Calculated properties

When a technetium-for-hafnium substitution in monoclinic hafnium oxide (charge 0, spin 3/2, about C1 symmetry, nucleus: Hf with 7 O at 2.04 to 2.22 Å, 3.17 Å from the atom with the most spin) is calculated with PBEsol on HSE06 geometries (remark: hardly checked against measurements for such a metal; the isotropic part lacks core polarization), the ¹⁷⁷Hf isotropic hyperfine parameter a_iso is 12.0 MHz and the ¹⁷⁷Hf anisotropic hyperfine parameter b (A∥ = a + 2b) is 0.56 MHz.
When an O atom (bonded to 2 In and 2 Zn at 1.99 to 2.40 Å) in amorphous mixed oxide of indium, gallium and zinc in the atomic proportions 1:1:4 (pristine structure from quench run 6) is calculated with LAK on r2SCAN geometries (remark: such values missed their lab check; a learned potential made the glass), the ¹⁷O NMR quadrupolar coupling parameter C_Q is -2.33 MHz.
When a pair made of an O-site vacancy and N at the O position (V_{O}–N_{O}) in alpha-alumina (No. 167) (total magnetic moment 0 μB for q = +3 and 1 μB for q = +2, metastable configuration at q = +2) is calculated with DD-r2SCAN (remark: it has rearranged away from the named sites; a lower electronic state was found; such values missed their lab check), the reorganization energy in charge state +3, from the optimized geometry of charge state +2 is 3.18 eV and the reorganization energy in charge state +2, from the optimized geometry of charge state +3 is 4.94 eV.
When Ta at the Σ3 (111)[1-10] symmetric tilt grain boundary in bcc W (substituting for W, 2.87 solute atoms per nm²) is calculated with LAK + Landauer transport (remark: the same calculation in r2SCAN missed its lab check on pure metals' clean boundaries; the functionals differ widely on the added resistance; may not be converged), the Δγ_GB (specific resistance change from the clean GB) is 0.020 fΩ m², the resistance-area product is 1.69 fΩ m², the average reflection probability R is 55.5 % and the areal Landauer conductance is 0.3280 ×10¹⁵ S/m².
We ran TASK on r2SCAN+rVV10 geometries on a shorted Hf0.5Zr0.5O2-based FeCAP (Pca21 phase, (001) orientation) with CoSi2(001) electrodes terminated by silicon (8 cation planes across the film, ordered alloy configuration, misfit taken up by straining the fluorite-type CoSi2, abrupt single-domain approximation, P measured from cubic fluorite) (remark: not checked against measurements; the electrode is strained by up to 5.1%) and found that its electric field across the film thickness (negative when opposing the polarisation) is 0.0 MV/cm.
When Al on Hf's site next to Sr on Hf's site in HfZrO4 (Pc) (polar orthorhombic phase, Hf and Zr in alternate (001) planes, charge -3) is calculated with r2SCAN (remark: such values missed their lab check), the initial-state ΔE_B(O 1s) w.r.t. perfect crystal (one atom at r = 4.1 Å from defect center, higher-valued of 2 site types at this r) is -0.63 eV.
When a C atom (bonded to H and 2 N, and to Ru of the surface; one of 2 alike) of intact adsorbed 1,2,4-triazole on clean Ru(0001) (adsorbate coverage of 0.99 per nm²) is calculated with RPBE ΔSCF on r2SCAN+rVV10 geometries (remark: not checked against measurements), the core-level C 1s binding-energy shift (relative to C bonded to H and 2 N in gaseous triazole, a mean over 2 such atoms, after adding the adsorbate-free surface's work function) is -1.71 eV.
We ran PBEsol on a 4-atom Re cluster on Ir(111) (unreacted with the surface) (remark: the same calculation in r2SCAN+rVV10 missed its lab check) and found that its energy of the heaped or upright form relative to the flat-lying form is 1.27 eV.
We ran HSE06-D3(BJ)//r2SCAN+rVV10 with a CCSD(T) cluster correction on the reaction O-H* + SiH3(NEt2) → O-SiH3* + HNEt2 (first ligand exchange) on hydroxylated α-cristobalite SiO2(101) (single silanols, 4.9 OH/nm²) (1.63 nm² supercell) (remark: not checked against measurements) and found that its adsorption energy prior to reaction (negative values indicate binding) is -0.81 eV, its reaction energy from separated reactants to separated products is -0.73 eV, its E(adsorbed products before desorption) − E(separated reactants) is -1.42 eV and its energy required to desorb the gaseous product is 0.69 eV.
We ran r2SCAN on a Ga atom (bonded to 4 O; 3.98 Å from the defect) at an O vacancy holding two H (charge +2; as one H on metal and a hydroxyl; the missing O was bonded to 1 Ga and 2 Zn; nearest metals Ga at 1.7 Å, Zn at 2.1 Å, Zn at 2.1 Å, Zn at 2.9 Å and Zn at 3.8 Å) in amorphous Ga-Zn oxide (Ga:Zn = 1:1) (remark: such values missed their lab check; a learned potential made the glass) and found that its ⁷¹Ga quadrupole coupling constant (C_Q) is 13.7 MHz and its asymmetry parameter η of the electric field gradient tensor is 0.85.
We ran r2SCAN-D4/SMD//B3LYP-D4 on the aqueous cleavage of the Si-N bond of the silicon-rich nitride cluster model Si(SiH3)3-NHSiH3 by HF (associative pathway, 3 additional explicit waters, etchant concentration 1 mol/L) (remark: this method missed its lab check; the change with temperature is unreliable; ωB97M-V's Si-N barriers are far below those from measured etch rates) and found that its log10 k (Eyring, per bond, k in s⁻¹, 80 °C, 1 M etchant) is 2.4.
We ran RPBE on r2SCAN geometries on W on Zr's site in ZrSi2 (Cmcm) (rich limits set by the pure elements or spontaneous vacancies, ignoring other compounds) (remark: not checked against measurements) and found that its heat of solution of bulk tungsten at the Zr-rich limit is 2.49 eV and its heat of solution of bulk tungsten at the Si-rich limit is 0.83 eV.